DFT results

compound; symmetry; functional; remark; magnetic moment [μB per atom]
RaSmCdPSe2; Pnma; r²SCAN+rVV10; 4f moments left out; 0.0